DFT results

compound & symmetry & system & theory & remark & result \\
\hline
RuAl & Pm-3m & step along [001] on the (110) surface, unreconstructed, one layer high, from the vicinal (210) surface with terraces 6.3 Å wide, lowest-energy edge termination in PBEsol at midway chemical potentials, whose least coordinated atom is Al with 8 neighbours, with 0.5 more Al atoms per period than the crystal and its terraces would have & DFT-PBEsol & the same calculation in r2SCAN+rVV10 missed its lab check; the unreconstructed terrace may be unstable against steps & ledge energy per edge period with μ at the mean of its pure-element bounds -275 meV; step line energy at the midpoint of the chemical potential range bounded by the pure elements -92.4 meV/Å; ledge energy per edge period in equilibrium with a pure ruthenium reservoir 32 meV; ledge energy per edge period in equilibrium with a pure aluminum reservoir -582 meV \\
Ta & Im-3m & [001] step on the (110) surface, unreconstructed, one layer high, from the vicinal (320) surface with terraces 11.6 Å wide & DFT-PBEsol & the same calculation in r2SCAN+rVV10 missed its lab check & ledge formation energy per edge repeat unit 481 meV; step energy per unit length 146.5 meV/Å \\